Relaxed structures from a DFT study of these cases:
- a regular C-C bond with added N near the interface of SiO2 on the polar faces of 4H-SiC (model 4)
- a regular C-C bond near the interface of SiO2 on the polar faces of 4H-SiC (model 4)

They can include metastable forms and reference structures, such as a clean host or a free molecule. Learned potentials proposed many of the starting structures, and made any amorphous part.

A periodic cell (C92H8NO62Si118, charge -3), relaxed in r2SCAN:
281
Lattice="11.0972 0 0 -0.4268 11.089 0 -0.2095 -0.4619 25.8273" pbc="T T T"
C 8.884 4.117 0.637
C 10.213 9.209 0.552
C 1.646 0.388 0.708
C 9.737 1.121 0.715
C 6.713 1.913 0.686
C 0.762 3.325 0.703
C 7.18 9.96 0.684
C 4.181 10.658 0.728
C 3.77 2.57 0.827
C 5.921 4.711 0.812
C 2.946 5.53 0.773
C -0.045 6.275 0.76
C 8.045 7.029 0.792
C 5.071 7.732 0.822
C 2.181 8.552 0.753
Si 6.317 0.143 1.265
Si 8.452 2.368 1.311
Si 1.679 6.784 1.317
Si 9.769 7.516 1.322
Si 0.808 9.737 1.318
Si 8.918 10.457 1.27
Si 3.351 0.836 1.384
Si 0.349 1.603 1.352
Si 2.48 3.814 1.364
Si 10.595 4.566 1.35
Si 7.627 5.299 1.38
Si 4.643 6.003 1.372
Si 6.771 8.238 1.392
Si 5.446 3.053 1.527
Si 3.837 8.965 1.514
C 6.342 0.126 3.189
C 0.362 1.601 3.229
C 8.472 2.346 3.212
C 10.603 4.551 3.232
C 1.661 6.783 3.221
C 9.767 7.523 3.221
C 0.799 9.72 3.209
C 8.911 10.458 3.175
C 3.352 0.841 3.264
C 2.492 3.808 3.252
C 7.627 5.287 3.259
C 4.648 6.014 3.264
C 6.775 8.255 3.265
C 3.81 8.984 3.343
C 5.478 3.058 3.352
Si 7.201 9.989 3.849
Si 1.631 0.36 3.879
Si 9.75 1.092 3.853
Si 6.781 1.82 3.896
Si 3.755 2.569 3.921
Si 0.786 3.323 3.88
Si 8.905 4.058 3.876
Si 5.923 4.802 3.92
Si 2.925 5.535 3.879
Si -0.049 6.28 3.861
Si 8.055 7.019 3.884
Si 5.086 7.736 3.926
Si 2.075 8.493 3.883
Si 10.184 9.249 3.859
Si 4.229 10.725 3.901
C 9.745 1.101 5.743
C -0.063 6.276 5.744
C 10.172 9.237 5.742
C 7.191 9.977 5.747
C 1.642 0.357 5.758
C 6.772 1.829 5.772
C 3.765 2.575 5.786
C 0.777 3.314 5.761
C 8.898 4.054 5.761
C 5.921 4.792 5.787
C 2.927 5.536 5.762
C 8.048 7.014 5.759
C 5.059 7.752 5.792
C 2.059 8.495 5.764
C 4.215 10.72 5.777
Si 8.047 0.604 6.396
Si 5.058 1.35 6.417
Si 2.059 2.084 6.4
Si 10.17 2.818 6.405
Si 7.195 3.555 6.414
Si 4.206 4.299 6.401
Si 1.211 5.042 6.38
Si 9.325 5.786 6.391
Si 6.339 6.522 6.399
Si 3.345 7.26 6.403
Si 0.345 8.002 6.394
Si 8.469 8.739 6.385
Si 5.487 9.481 6.411
Si 2.497 10.221 6.4
Si 10.598 10.96 6.374
C 11.015 -0.124 8.269
C 8.035 0.601 8.291
C 5.053 1.338 8.309
C 2.056 2.093 8.288
C 10.165 2.816 8.304
C 7.19 3.557 8.303
C 4.199 4.293 8.282
C 1.204 5.036 8.27
C 9.31 5.773 8.282
C 6.319 6.522 8.283
C 3.335 7.251 8.29
C 0.345 8.001 8.284
C 8.451 8.746 8.274
C 5.473 9.482 8.308
C 2.486 10.217 8.289
Si 1.628 0.369 8.899
Si 9.733 1.089 8.941
Si 6.765 1.833 8.939
Si 3.772 2.57 8.921
Si 0.775 3.321 8.93
Si 8.896 4.052 8.941
Si 5.905 4.793 8.911
Si 2.916 5.513 8.904
Si -0.077 6.264 8.897
Si 8.026 7.017 8.891
Si 5.041 7.755 8.923
Si 2.059 8.489 8.908
Si 10.157 9.246 8.896
Si 7.184 9.975 8.939
Si 4.189 10.706 8.947
C 1.631 0.376 10.764
C 9.723 1.088 10.842
C 6.77 1.836 10.817
C 3.783 2.561 10.8
C 0.778 3.326 10.826
C 8.906 4.057 10.842
C 5.91 4.799 10.783
C 2.925 5.49 10.778
C -0.065 6.26 10.77
C 8.024 7.026 10.756
C 5.038 7.761 10.816
C 2.064 8.479 10.786
C 10.159 9.255 10.771
C 7.183 9.985 10.838
C 4.189 10.701 10.852
Si 9.75 7.514 11.332
Si 0.337 1.59 11.418
Si 5.487 3.071 11.437
Si 7.615 5.303 11.409
Si 4.617 6.023 11.408
Si 1.654 6.73 11.383
Si 6.754 8.26 11.431
Si 0.781 9.736 11.364
Si 6.328 0.135 11.492
Si 3.328 0.862 11.45
Si 8.46 2.335 11.521
Si 2.511 3.755 11.463
Si 10.608 4.568 11.503
Si 3.745 8.974 11.493
Si 8.883 10.451 11.52
C 9.757 7.515 13.148
C 1.698 6.662 13.227
C 0.792 9.741 13.204
C 3.255 0.91 13.345
C 0.312 1.583 13.279
C 5.613 3.214 13.279
C 7.632 5.357 13.281
C 4.597 6.054 13.283
C 6.76 8.269 13.327
C 6.292 0.163 13.389
C 8.46 2.351 13.439
C 2.559 3.617 13.373
C 3.718 8.982 13.45
C 10.618 4.598 13.491
C 8.879 10.421 13.527
Si 8.115 7.062 13.812
Si 1.575 0.332 13.857
Si 5.918 4.896 13.865
Si 2.945 5.409 13.893
Si 5.061 7.739 13.932
Si 9.73 1.109 13.997
Si 0.788 3.275 13.96
Si 8.848 4.114 14.012
Si -0.008 6.463 13.959
Si 1.886 8.4 13.965
Si 10.316 9.089 13.971
Si 7.096 9.982 14.047
Si 4.134 10.764 13.973
Si 6.632 1.915 14.085
C 3.435 2.345 14.056
N 4.796 2.604 14.358
H 2.963 2.229 15.034
C 0.356 7.992 15.176
O 8.408 7.036 15.441
O 1.427 0.404 15.519
O 5.783 5.009 15.503
O 2.851 5.409 15.534
O 9.997 1.163 15.648
O 0.782 3.01 15.618
O 5.325 7.574 15.569
O 4.183 10.641 15.625
O 7.096 1.927 15.688
O 8.617 4.4 15.651
O 6.737 9.907 15.695
Si 0.405 1.511 16.156
H 0.358 8.054 16.256
Si 8.457 5.794 16.481
Si 5.645 6.274 16.503
Si 5.409 10.235 16.597
Si 2.932 5.51 17.125
Si 6.741 1.859 17.237
O 7.068 6.102 17.335
O 9.789 5.788 17.408
O 1.479 6.131 17.55
O 4.343 6.268 17.49
O 6.157 0.399 17.57
O 5.599 2.942 17.601
O 0.536 1.454 17.755
O 4.875 9.203 17.77
O 3.203 4.133 17.944
Si -0.002 6.236 18.217
O 8.017 1.964 18.264
Si 4.505 3.465 18.65
O -0.328 7.788 18.595
Si 0.246 0.9 19.228
O 10.507 10.403 19.182
Si 4.595 9.643 19.308
O 3.929 -0.263 19.467
O 3.816 2.285 19.474
O 0.076 5.268 19.544
Si -0.002 8.971 19.639
O 5.393 4.346 19.712
O 10.136 1.801 19.847
Si 8.512 1.967 19.808
O 1.6 9.03 19.783
O 5.972 10.049 19.999
O 1.607 0.984 20.105
Si 3.226 0.993 20.182
O 2.293 6.491 20.235
O 4.057 8.396 20.21
O 7.93 3.381 20.403
Si 2.557 8.043 20.636
Si 1.119 5.478 20.745
O 7.997 0.765 20.787
Si 6.447 3.895 20.866
O 8.249 9.257 20.931
O -0.509 8.509 21.11
Si 7.079 10.348 21.093
O 1.838 4.172 21.387
O 5.813 2.6 21.594
O 8.597 6.747 21.733
O 3.652 1.098 21.755
Si 9.162 8.263 21.808
O 6.558 5.142 21.887
O 0.428 6.196 22.022
O 2.169 8.223 22.215
Si 4.582 2.167 22.525
O 6.553 10.068 22.599
Si 7.508 6.106 22.759
Si 2.45 4.377 22.898
O 3.795 3.518 22.952
Si 1.408 7.039 23.043
O 2.627 5.954 23.303
O 6.641 7.377 23.363
O 9.184 8.577 23.408
Si 6.246 8.944 23.736
O 5.211 1.54 23.883
O 8.258 5.173 23.887
O 4.638 9.034 23.927
O 7.648 2.554 24.039
O 2.969 -0.345 24.133
O 1.002 1.43 24.102
O 10.119 3.236 24.082
O 1.456 3.925 24.057
O -0.015 10.058 24.07
O 0.318 7.466 24.159
Si 10.372 8.684 24.529
Si 8.656 3.723 24.587
Si 1.476 0.003 24.689
Si 0.472 2.84 24.695
Si 6.275 2.275 24.873
Si 3.466 9.621 24.87
O 7.04 9.463 25.042
O 5.742 3.836 25.212
O 2.453 8.32 25.164
H 9.527 0.67 25.443
H 2.773 5.081 25.511
H -0.261 5.799 25.493
H 7.799 6.571 25.529
H 3.626 2.119 25.561
H 4.802 7.274 25.557

A periodic cell (C92H8NO62Si118, charge -1), relaxed in r2SCAN:
281
Lattice="11.0972 0 0 -0.4268 11.089 0 -0.2095 -0.4619 25.8273" pbc="T T T"
C 8.887 4.116 0.642
C 10.216 9.211 0.551
C 1.648 0.389 0.706
C 9.74 1.119 0.714
C 6.714 1.914 0.682
C 0.765 3.326 0.706
C 7.178 9.96 0.685
C 4.183 10.662 0.736
C 3.771 2.571 0.824
C 5.923 4.712 0.807
C 2.949 5.53 0.773
C -0.041 6.275 0.756
C 8.048 7.029 0.786
C 5.073 7.733 0.821
C 2.185 8.557 0.76
Si 6.317 0.148 1.256
Si 0.354 1.604 1.342
Si 8.453 2.368 1.297
Si 10.597 4.565 1.34
Si 1.682 6.784 1.303
Si 9.772 7.516 1.307
Si 0.807 9.743 1.309
Si 8.922 10.456 1.258
Si 3.352 0.838 1.374
Si 2.482 3.813 1.354
Si 7.63 5.301 1.371
Si 4.646 6.003 1.361
Si 6.772 8.234 1.382
Si 5.447 3.053 1.514
Si 3.844 8.967 1.512
C 6.351 0.126 3.192
C 0.367 1.596 3.229
C 8.473 2.346 3.207
C 10.606 4.554 3.231
C 1.665 6.787 3.216
C 9.768 7.521 3.212
C 0.798 9.722 3.21
C 8.915 10.458 3.179
C 3.357 0.844 3.261
C 5.479 3.057 3.344
C 2.493 3.81 3.251
C 7.627 5.291 3.258
C 4.658 6.015 3.26
C 6.778 8.253 3.262
C 3.812 8.984 3.343
Si 9.753 1.102 3.839
Si -0.05 6.288 3.848
Si 10.187 9.236 3.848
Si 7.204 9.982 3.846
Si 1.645 0.36 3.867
Si 6.782 1.83 3.886
Si 3.762 2.571 3.911
Si 0.786 3.321 3.87
Si 8.906 4.059 3.873
Si 5.927 4.796 3.911
Si 2.934 5.539 3.866
Si 8.065 7.021 3.872
Si 5.087 7.74 3.915
Si 2.079 8.495 3.884
Si 4.231 10.724 3.896
C 9.754 1.101 5.733
C 2.932 5.539 5.749
C -0.056 6.28 5.737
C 10.185 9.24 5.736
C 7.2 9.982 5.74
C 1.648 0.363 5.751
C 6.781 1.834 5.769
C 3.777 2.575 5.78
C 0.788 3.317 5.751
C 8.907 4.053 5.756
C 5.927 4.797 5.78
C 8.058 7.017 5.754
C 5.074 7.753 5.783
C 2.074 8.498 5.761
C 4.224 10.722 5.772
Si 8.057 0.606 6.401
Si 5.071 1.35 6.419
Si 2.069 2.092 6.401
Si 10.182 2.821 6.398
Si 7.207 3.561 6.411
Si 4.212 4.304 6.397
Si 1.222 5.043 6.38
Si 9.335 5.78 6.386
Si 6.35 6.523 6.408
Si 3.359 7.26 6.397
Si 0.365 8.005 6.385
Si 8.477 8.748 6.381
Si 5.499 9.486 6.409
Si 2.509 10.225 6.395
Si 10.608 10.965 6.38
C -0.06 -0.117 8.267
C 8.055 0.606 8.288
C 5.071 1.346 8.306
C 2.075 2.101 8.282
C 10.182 2.819 8.297
C 7.206 3.562 8.299
C 4.216 4.299 8.271
C 1.221 5.041 8.262
C 9.328 5.779 8.274
C 6.338 6.527 8.281
C 3.357 7.256 8.282
C 0.362 8.006 8.274
C 8.471 8.749 8.269
C 5.494 9.488 8.306
C 2.509 10.225 8.282
Si 1.652 0.378 8.896
Si 9.75 1.093 8.938
Si 6.781 1.835 8.944
Si 3.791 2.582 8.925
Si 0.79 3.327 8.924
Si 8.911 4.057 8.939
Si 5.918 4.798 8.914
Si 2.933 5.517 8.897
Si -0.058 6.267 8.889
Si 8.041 7.018 8.892
Si 5.06 7.76 8.927
Si 2.08 8.494 8.898
Si 10.176 9.252 8.89
Si 7.204 9.981 8.94
Si 4.21 10.714 8.951
C 1.655 0.388 10.757
C 9.742 1.088 10.835
C 6.788 1.83 10.813
C 3.81 2.581 10.794
C 0.786 3.332 10.816
C 8.914 4.064 10.836
C 5.914 4.805 10.771
C 2.933 5.497 10.765
C -0.053 6.267 10.758
C 8.038 7.022 10.753
C 5.052 7.764 10.815
C 2.078 8.486 10.77
C 10.179 9.257 10.76
C 7.2 9.983 10.838
C 4.201 10.709 10.856
Si 9.76 7.516 11.324
Si 0.803 9.748 11.349
Si 3.353 0.892 11.447
Si 0.354 1.595 11.415
Si 2.52 3.759 11.445
Si 7.609 5.299 11.425
Si 4.629 6.017 11.403
Si 1.667 6.738 11.365
Si 6.772 8.256 11.434
Si 6.344 0.134 11.492
Si 8.477 2.342 11.502
Si 5.532 3.08 11.493
Si 10.617 4.579 11.493
Si 3.756 8.977 11.487
Si 8.906 10.445 11.514
C 9.77 7.522 13.137
C 1.71 6.673 13.208
C 0.824 9.76 13.185
C 0.337 1.585 13.271
C 5.7 3.134 13.262
C 7.626 5.354 13.298
C 4.611 6.016 13.272
C 6.779 8.258 13.324
C 6.338 0.15 13.393
C 3.299 0.974 13.359
C 8.535 2.347 13.418
C 2.532 3.628 13.363
C 3.732 8.981 13.447
C 10.626 4.62 13.489
C 8.911 10.407 13.535
Si 8.127 7.051 13.822
Si 1.602 0.352 13.871
Si 5.896 4.785 13.869
Si 2.948 5.425 13.89
Si 0.005 6.476 13.931
Si 5.084 7.708 13.926
Si 1.907 8.413 13.925
Si 10.343 9.096 13.939
Si 9.776 1.092 14.004
Si 6.783 1.918 13.989
C 3.285 2.388 14.031
Si 0.767 3.28 13.971
Si 8.859 4.13 14.009
Si 4.17 10.775 13.993
Si 7.12 9.957 14.065
C 0.38 8.011 15.155
N 3.593 2.365 15.267
O 8.456 7.025 15.441
O 1.4 0.372 15.513
O 5.702 4.935 15.512
O 2.83 5.438 15.531
O 5.359 7.53 15.549
O 10.006 1.159 15.649
O 6.978 1.94 15.637
O 0.754 3.013 15.615
O 8.621 4.38 15.643
O 4.219 10.573 15.621
H 3.486 3.272 15.704
O 6.773 9.885 15.705
Si 0.418 1.507 16.169
H 0.387 8.068 16.236
Si 8.47 5.776 16.479
Si 5.634 6.227 16.493
Si 5.441 10.212 16.613
Si 2.919 5.539 17.137
Si 6.722 1.864 17.215
O 7.065 6.06 17.301
O 9.8 5.768 17.397
O 4.336 6.286 17.482
O 6.179 0.392 17.558
O 5.588 2.942 17.614
O 1.469 6.157 17.551
O 0.556 1.45 17.76
O 4.904 9.188 17.784
O 3.198 4.148 17.926
O 8.018 1.982 18.217
Si -0.012 6.238 18.23
O -0.356 7.786 18.596
Si 4.486 3.463 18.656
Si 0.239 0.897 19.231
O 10.493 10.403 19.176
Si 4.587 9.639 19.315
O 3.919 -0.264 19.45
O 3.781 2.293 19.474
O 0.07 5.26 19.544
Si -0.016 8.972 19.637
O 5.366 4.352 19.716
O 10.124 1.809 19.822
Si 8.5 1.975 19.771
O 1.586 9.02 19.774
O 5.947 10.055 20.029
O 1.593 0.971 20.12
Si 3.213 0.986 20.176
O 2.279 6.484 20.243
O 4.042 8.391 20.209
O 7.911 3.387 20.369
Si 2.543 8.04 20.633
Si 1.106 5.469 20.748
O 7.988 0.774 20.758
Si 6.437 3.898 20.855
O 8.239 9.265 20.937
O 10.582 8.511 21.112
Si 7.074 10.364 21.096
O 1.826 4.165 21.396
O 5.814 2.6 21.591
O 3.652 1.09 21.75
O 8.59 6.75 21.732
Si 9.153 8.266 21.803
O 6.556 5.136 21.889
O 0.408 6.186 22.025
O 2.155 8.223 22.214
Si 4.579 2.165 22.512
O 6.567 10.084 22.617
Si 7.501 6.107 22.754
Si 2.453 4.377 22.896
O 3.795 3.515 22.953
Si 1.396 7.031 23.029
O 2.619 5.956 23.305
O 6.644 7.38 23.375
O 9.182 8.572 23.41
Si 6.256 8.949 23.735
O 5.208 1.542 23.88
O 8.251 5.178 23.895
O 4.647 9.032 23.947
O 7.656 2.551 24.045
O 2.974 -0.346 24.138
O 1.004 1.433 24.105
O 10.124 3.248 24.09
O 1.472 3.929 24.074
O -0.016 10.062 24.072
O 0.329 7.469 24.169
Si 10.375 8.683 24.514
Si 8.658 3.729 24.579
Si 1.478 0.004 24.678
Si 0.478 2.846 24.688
Si 6.274 2.276 24.857
Si 3.471 9.624 24.873
O 7.045 9.463 25.057
O 5.744 3.837 25.214
O 2.455 8.328 25.195
H 9.536 0.667 25.441
H 2.776 5.078 25.51
H -0.254 5.796 25.488
H 7.798 6.568 25.523
H 3.626 2.121 25.558
H 4.805 7.276 25.556

A periodic cell (C92H8NO62Si118, charge -1), relaxed in r2SCAN:
281
Lattice="11.0972 0 0 -0.4268 11.089 0 -0.2095 -0.4619 25.8273" pbc="T T T"
C 8.883 4.111 0.644
C 10.211 9.207 0.55
C 1.644 0.385 0.705
C 9.736 1.115 0.714
C 6.71 1.909 0.685
C 0.761 3.322 0.705
C 7.174 9.956 0.686
C 4.178 10.657 0.737
C 3.767 2.567 0.825
C 5.919 4.708 0.807
C 2.944 5.525 0.773
C -0.046 6.271 0.755
C 8.043 7.024 0.786
C 5.068 7.728 0.822
C 2.18 8.552 0.761
Si 6.312 0.144 1.257
Si 0.349 1.6 1.341
Si 8.448 2.363 1.298
Si 10.592 4.561 1.34
Si 1.677 6.779 1.304
Si 9.767 7.512 1.306
Si 0.803 9.739 1.309
Si 8.918 10.451 1.258
Si 3.347 0.834 1.375
Si 2.477 3.809 1.355
Si 7.625 5.296 1.371
Si 4.642 5.998 1.362
Si 6.768 8.23 1.382
Si 5.443 3.049 1.515
Si 3.839 8.963 1.513
C 6.346 0.122 3.192
C 0.362 1.592 3.228
C 8.468 2.342 3.208
C 10.601 4.55 3.231
C 1.66 6.783 3.216
C 9.763 7.517 3.212
C 0.794 9.719 3.21
C 8.91 10.455 3.178
C 3.352 0.84 3.261
C 5.474 3.054 3.346
C 2.488 3.806 3.252
C 7.622 5.287 3.258
C 4.653 6.011 3.261
C 6.773 8.249 3.262
C 3.807 8.98 3.343
Si 9.748 1.098 3.839
Si -0.055 6.284 3.848
Si 10.182 9.232 3.848
Si 7.199 9.979 3.845
Si 1.64 0.356 3.867
Si 6.777 1.827 3.886
Si 3.757 2.567 3.912
Si 0.781 3.318 3.87
Si 8.902 4.055 3.873
Si 5.922 4.792 3.911
Si 2.929 5.535 3.867
Si 8.06 7.018 3.871
Si 5.082 7.736 3.915
Si 2.073 8.491 3.884
Si 4.226 10.72 3.896
C 9.748 1.099 5.732
C -0.06 6.276 5.738
C 10.18 9.237 5.735
C 7.195 9.979 5.738
C 1.642 0.359 5.751
C 6.776 1.832 5.768
C 3.771 2.572 5.781
C 0.783 3.314 5.752
C 8.903 4.05 5.755
C 5.922 4.794 5.78
C 2.927 5.535 5.75
C 8.053 7.014 5.754
C 5.069 7.749 5.782
C 2.068 8.495 5.761
C 4.218 10.719 5.772
Si 8.052 0.603 6.399
Si 5.066 1.346 6.417
Si 2.063 2.089 6.401
Si 10.178 2.818 6.398
Si 7.202 3.558 6.409
Si 4.207 4.3 6.398
Si 1.217 5.04 6.381
Si 9.33 5.777 6.386
Si 6.345 6.52 6.407
Si 3.353 7.257 6.398
Si 0.359 8.002 6.386
Si 8.471 8.746 6.379
Si 5.494 9.483 6.407
Si 2.503 10.222 6.395
Si 10.601 10.962 6.38
C 11.028 -0.119 8.266
C 8.049 0.604 8.286
C 5.067 1.342 8.305
C 2.068 2.097 8.282
C 10.179 2.817 8.297
C 7.204 3.561 8.297
C 4.212 4.295 8.275
C 1.218 5.038 8.264
C 9.324 5.777 8.274
C 6.332 6.525 8.281
C 3.351 7.253 8.282
C 0.356 8.003 8.275
C 8.464 8.749 8.265
C 5.489 9.485 8.301
C 2.502 10.222 8.281
Si 1.642 0.373 8.895
Si 9.742 1.092 8.941
Si 6.778 1.836 8.939
Si 3.783 2.574 8.92
Si 0.787 3.325 8.929
Si 8.91 4.054 8.939
Si 5.917 4.796 8.91
Si 2.929 5.514 8.901
Si -0.063 6.265 8.892
Si 8.037 7.019 8.887
Si 5.054 7.759 8.924
Si 2.073 8.491 8.9
Si 10.168 9.25 8.889
Si 7.198 9.98 8.937
Si 4.204 10.709 8.947
C 8.031 7.028 10.747
C 1.64 0.382 10.753
C 9.73 1.09 10.839
C 6.778 1.84 10.81
C 3.791 2.564 10.793
C 0.786 3.33 10.821
C 8.914 4.061 10.834
C 5.917 4.802 10.775
C 2.933 5.493 10.77
C -0.057 6.264 10.76
C 5.045 7.764 10.811
C 2.07 8.483 10.773
C 10.167 9.256 10.758
C 7.191 9.988 10.834
C 4.196 10.704 10.846
Si 9.755 7.515 11.322
Si 0.345 1.595 11.419
Si 5.496 3.075 11.438
Si 7.621 5.305 11.408
Si 4.624 6.025 11.409
Si 1.663 6.733 11.372
Si 6.762 8.263 11.432
Si 0.789 9.742 11.351
Si 6.334 0.14 11.491
Si 3.337 0.866 11.45
Si 8.466 2.342 11.52
Si 2.52 3.757 11.463
Si 10.615 4.575 11.499
Si 3.748 8.976 11.488
Si 8.895 10.448 11.516
C 9.761 7.519 13.133
C 1.704 6.666 13.214
C 0.795 9.747 13.186
C 3.262 0.912 13.342
C 0.319 1.588 13.273
C 5.619 3.218 13.274
C 7.638 5.36 13.274
C 4.601 6.057 13.277
C 6.764 8.271 13.324
C 6.302 0.163 13.383
C 8.469 2.352 13.432
C 2.567 3.622 13.37
C 10.626 4.608 13.495
C 3.714 8.982 13.452
C 8.894 10.416 13.535
Si 8.119 7.062 13.812
Si 1.581 0.339 13.856
Si 5.923 4.899 13.867
Si 2.953 5.412 13.898
Si -0.004 6.468 13.932
Si 5.065 7.738 13.937
Si 1.888 8.407 13.927
Si 10.321 9.093 13.941
Si 9.74 1.114 14.003
Si 0.799 3.278 13.967
Si 8.85 4.116 14.015
Si 4.142 10.769 13.978
Si 6.633 1.917 14.093
C 3.444 2.348 14.052
Si 7.1 9.98 14.057
N 4.806 2.602 14.349
H 2.972 2.233 15.031
C 0.362 8.006 15.157
O 8.437 7.036 15.431
O 1.425 0.397 15.512
O 5.782 5.012 15.499
O 2.847 5.428 15.531
O 10.005 1.167 15.646
O 0.795 3.004 15.616
O 8.616 4.402 15.644
O 5.331 7.573 15.565
O 4.193 10.636 15.622
O 7.103 1.928 15.686
O 6.741 9.904 15.694
Si 0.412 1.508 16.166
H 0.372 8.059 16.238
Si 8.467 5.797 16.482
Si 5.647 6.275 16.507
Si 5.415 10.233 16.608
Si 2.933 5.512 17.13
Si 6.745 1.864 17.242
O 7.077 6.11 17.324
O 9.807 5.786 17.389
O 1.481 6.138 17.546
O 4.345 6.271 17.487
O 6.164 0.401 17.566
O 5.595 2.943 17.592
O 0.542 1.447 17.758
O 4.885 9.201 17.775
O 3.205 4.132 17.937
Si 0.002 6.238 18.221
O 8.017 1.971 18.269
Si 4.505 3.461 18.65
O -0.331 7.788 18.591
Si 0.243 0.898 19.236
O 10.5 10.403 19.185
Si 4.589 9.643 19.313
O 3.917 -0.266 19.452
O 3.814 2.284 19.476
O 0.075 5.263 19.54
Si -0.008 8.971 19.64
O 5.395 4.342 19.709
O 10.136 1.805 19.848
Si 8.512 1.969 19.816
O 1.593 9.028 19.789
O 5.953 10.065 20.018
O 1.603 0.983 20.111
Si 3.221 0.988 20.177
O 2.285 6.488 20.243
O 4.051 8.394 20.213
O 7.928 3.381 20.414
Si 2.551 8.042 20.638
Si 1.112 5.471 20.744
O 8.002 0.765 20.796
Si 6.443 3.893 20.869
O 8.232 9.249 20.935
O 10.579 8.502 21.11
Si 7.073 10.353 21.101
O 1.833 4.167 21.392
O 5.809 2.601 21.603
O 8.59 6.739 21.739
O 3.65 1.086 21.753
Si 9.152 8.256 21.802
O 6.546 5.136 21.899
O 0.414 6.184 22.024
O 2.162 8.22 22.221
Si 4.573 2.16 22.52
O 6.557 10.067 22.616
Si 7.5 6.1 22.761
Si 2.447 4.375 22.898
O 3.783 3.504 22.968
Si 1.399 7.028 23.031
O 2.621 5.953 23.309
O 6.644 7.371 23.386
O 9.179 8.569 23.408
Si 6.251 8.939 23.74
O 5.202 1.532 23.886
O 8.251 5.169 23.9
O 7.65 2.543 24.047
O 4.643 9.021 23.951
O 2.971 -0.354 24.138
O 1.014 1.433 24.105
O 10.116 3.228 24.091
O 1.452 3.937 24.069
O -0.022 10.062 24.072
O 0.327 7.468 24.167
Si 10.372 8.681 24.513
Si 8.653 3.719 24.581
Si 1.477 0 24.678
Si 0.474 2.842 24.688
Si 6.268 2.269 24.86
Si 3.467 9.617 24.874
O 7.04 9.461 25.058
O 5.74 3.83 25.215
O 2.451 8.321 25.197
H 9.531 0.663 25.442
H 2.771 5.073 25.511
H -0.258 5.792 25.488
H 7.794 6.563 25.523
H 3.622 2.118 25.559
H 4.8 7.271 25.557
